{"compound": "InGaZnO4 in the amorphous state", "system": "reaction Ga-O + H2 → Ga-H + H-O of one molecule with one Ga-O bond, at one 2.13 Å bond picked for a low transition state, with the attacked Ga bonded to 5 O, and the leaving O to 2 Zn, 1 In and 1 Ga at angles of 93°, 121° and 129° to the bond, at the transition state", "method": "r2SCAN+rVV10", "remark": "a learned potential made the glass; reducing the cations instead may be far more favourable", "wavenumber of the imaginary mode with the remaining glass immobilised [cm⁻¹]": 609, "distance of the departing oxygen atom from the attacked gallium atom [angstrom]": 2.86, "Ga–H distance (attacked atom to the molecule's attacking atom) [angstrom]": 1.88, "internuclear distance r between the attacking and transferred H atoms of the molecule [angstrom]": 0.91, "r(leaving O···transferred H) [angstrom]": 1.35}